DFT results

| compound | system | functional | remark | result |
|---|---|---|---|---|
| (101) face of alpha-cristobalite SiO₂ carrying 4.9 hydroxyls per square nanometre as single silanols | C atom (bonded to H and 2 C; one of 4 alike) of intact adsorbed ScCp3, adsorbed at an areal density of 0.61/nm² | r²SCAN ΔSCF on r²SCAN+rVV10 geometries | not checked against measurements; partly dissociated, with a bond stretched by over 18% | initial-state part of the C 1s shift (relative to C bonded to H, 2 C and Sc in gaseous ScCp3) -0.54 eV |
| (2×1)-reconstructed Si(100) surface with each dimer atom capped by one F | C atom (bonded to H and 2 C; one of 3 alike) of intact adsorbed pyridine, adsorbed at an areal density of 0.85/nm² | r²SCAN ΔSCF on r²SCAN+rVV10 geometries | not checked against measurements; at best metastable, as a reacted form is lower | initial-state part of the C 1s shift (relative to C bonded to H and 2 C in gaseous pyridine, a mean over 3 such atoms) 2.54 eV |
| (111) surface of iridium with 25% of its fcc hollows occupied by oxygen in a 2×2 superstructure | C atom (bonded to 3 H and Si; one of 3 alike) of intact adsorbed SiMe3F, adsorbed at an areal density of 0.98/nm² | r²SCAN ΔSCF on r²SCAN+rVV10 geometries | not checked against measurements | initial-state part of the C 1s shift (relative to C bonded to 3 H and Si in gaseous SiMe3F, after adding the adsorbate-free surface's work function) 0.86 eV |
| 4H-silicon carbide | complex formed by H at an interstitial site and a vanadium atom occupying a Si lattice site, 4H polytype, charge +2, on the Si site with 4 C at 1.88 to 1.89 Å, atom: C with 1 H at 1.09 Å and 3 Si at 1.87 Å, 1.1 Å from the defect | r²SCAN ΔSCF | such values missed their lab check | initial-state component of the carbon 1s XPS chemical shift, referenced to the same crystallographic site in the defect-free host 0.88 eV; screening contribution to the C 1s binding-energy shift with respect to the corresponding site in the pristine crystal 0.10 eV |
| Ru(0001) with 1 ML of H in fcc sites | C atom (bonded to N and 3 C; one of 2 alike) of intact adsorbed SiH2(NHtBu)2, adsorbed at an areal density of 0.63/nm² | r²SCAN ΔSCF on r²SCAN+rVV10 geometries | not checked against measurements; at best metastable, as a reacted form is lower | initial-state part of the C 1s shift (relative to C bonded to N and 3 C in gaseous SiH2(NHtBu)2, after adding the adsorbate-free surface's work function) 1.01 eV |
| bare GaAs (110) substrate | C atom (bonded to O and 2 C) of intact adsorbed hexafluoroacetylacetone (enol), adsorbed at an areal density of 0.74/nm² | r²SCAN ΔSCF on r²SCAN+rVV10 geometries | not checked against measurements | initial-state part of the C 1s shift (relative to C bonded to O and 2 C in gaseous Hhfac, 1.23, 1.43 and 1.54 Å from its heavy neighbours) -1.39 eV |
| hydroxylated monoclinic HfO2(001), with 7.6 bridging OH per nm² | C atom (in C4HF6; bonded to 2 F and C) of reacted hexafluorobutadiene (turned into C4HF6 (with H from the slab, on Hf and O)), coverage 0.95 per nm² | r²SCAN ΔSCF on r²SCAN+rVV10 geometries | not checked against measurements; other products may be lower | initial-state C 1s binding energy shift with respect to C bound to 2 F and another C in gaseous C₄F₆ 0.22 eV |
| β-Si₃N₄(0001) surface with 6.0 NH₂ and 6.0 NH groups per nm² | C atom (in C4H10O2Sb; bonded to 2 H, O and C; one of 2 alike) of the adsorbed product of the step N-H* + Sb(OEt)3 → N-Sb(OEt)2* + EtOH, adsorbed at an areal density of 0.67/nm² | r²SCAN ΔSCF on r²SCAN+rVV10 geometries | not checked against measurements; the product may have lower forms | initial-state part of the C 1s shift (relative to C bonded to 2 H, O and C in gaseous Sb(OEt)3) -0.69 eV |